Within r2SCAN+SOC, Cr₂AgTe₄ in Fd3̄m, no. 227 is found to have a magnetization due to electron spin of 0.34 T.
Fe₆Y₁₂Ge in Im3̄, no. 204 was studied in r2SCAN+SOC, where its magnetization due to electron spin equals 0.22 T.
Fe₅C₂ in C2/c, no. 15 was studied in r2SCAN+SOC, where its magnetization due to electron spin equals 2.01 T.
CrMnAs2 in P-3m1 was studied in r2SCAN+SOC, where its magnetization due to electron spin equals 1.15 T.
Within r2SCAN+SOC, V2Si2O7 in Fd-3m is found to have a magnetization due to electron spin of 0.49 T.
Within r2SCAN+SOC, VMnAl2 in F-43m is found to have a magnetization due to electron spin of 0.06 T.
Fe5Si3 in Im-3m was studied in r2SCAN+SOC, where its magnetization due to electron spin equals 0.56 T. When Fe5Si3 (P63/mcm) is measured, the saturation magnetisation is 0.75 T.
Al₂EuSi₂O₈ in P3̄, no. 147 was studied in r2SCAN+SOC, where its magnetization due to electron spin equals 0.46 T.
Within r2SCAN+SOC, V₄CuSe₈ in F4̄3m, no. 216 is found to have a magnetization due to electron spin of 0.26 T.
Within r2SCAN+SOC, L21 FeRu₂Si is found to have a magnetization due to electron spin of 0.94 T.
FeRuRhGe in F-43m was studied in r2SCAN+SOC, where its magnetization due to electron spin equals 1.00 T.
Within r2SCAN+SOC, gamma′-trinickel aluminide in Pm3̄m, no. 221 is found to have a magnetization due to electron spin of 0.24 T. Measurements on it find a saturation moment per atom of 0.0575 μB (L12).
Within r2SCAN+SOC, Sc5MgCo4 in P4/mmm is found to have a magnetization due to electron spin of 0.09 T.
Within r2SCAN+SOC, MnZrAs₂ in P4/nmm, no. 129 is found to have a magnetization due to electron spin of 0.58 T.
VCr2Ru in F-43m was studied in r2SCAN+SOC, where its magnetization due to electron spin equals 0.23 T.
Within r2SCAN+SOC, VFe5Si4 in P4/mmm is found to have a magnetization due to electron spin of 0.06 T.